| Crystal | System | Theory | Result |
|---|---|---|---|
| the intermediate in the aqueous cleavage of the Si-C bond of SiF3-C2H5 (a cluster model of a low-k film, as made or after a plasma) by water | 3 further explicit waters, in pure water, associative path; at this point: adduct | B3LYP-D4/C-PCM | Si–C_LG distance (LG: leaving group) 1.863 Å; interatomic distance between Si and O in the new bond 1.930 Å; angle between the newly formed bond and the leaving-group bond 94 deg |
| third transition state in the aqueous cleavage of the Si-C bond of SiF3-CH2F (a cluster model of a low-k film, as made or after a plasma) by acid hydrolysis with H3O⁺ | 3 further explicit waters, etchant at 1 mol/L, associative path; at this point: Si-O forms, Si-C breaks and H transfer | B3LYP-D4/C-PCM | Si–C_LG distance (LG: leaving group) 2.106 Å; magnitude of the imaginary wavenumber 1207 cm^-1; forming Si–O bond distance 3.029 Å; angle of the bond being formed to the leaving-group bond 58 deg |
| second transition state in the aqueous cleavage of the Si-C bond of Si(OH)3-CH2SiH3 (a cluster model of SiC or SiCO) by water | 6 further explicit waters, in pure water, associative path; at this point: Si-C breaks and 2 H transfers | B3LYP-D4/C-PCM | Si–C_LG distance (LG: leaving group) 2.826 Å; magnitude of the imaginary wavenumber 260 cm^-1 |